compound, space group, system, functional, remark, substitution energy [eV]
TiPb2S6, P-3m1, "indium incorporated on the lead sublattice, on 1 of 8 sublattice sites", PBE+D3(BJ), -, -0.8
perovskite potassium magnesium hydride, -, "barium incorporated on the potassium sublattice, on 1 of 8 sublattice sites", PBE+D3, doubtful: it includes the strain energy of another functional's geometry, -1.5